Calculated properties

According to HSE06 on r²SCAN geometries, GaN (space group P63mc) doped with 1.2×10²¹ cm⁻³ Hf (2.78% of the Ga sublattice) (neutral dopants arranged periodically, fixed undoped r2SCAN cell, without spin-orbit interaction) (remark: not checked against measurements) has a mean energy of the Hf d level in the conduction band relative to the VBM of 5.53 eV, an offset from the valence band maximum to the low-energy edge of the hafnium d resonance in the conduction band of 5.25 eV, a top of the Hf d states in the conduction band, measured from the valence band maximum of 5.84 eV, a Hf d-level occupancy (level in the CB) of 0.0 % and a percentage hafnium character of the resonant Hf d level in the conduction band of 51 %.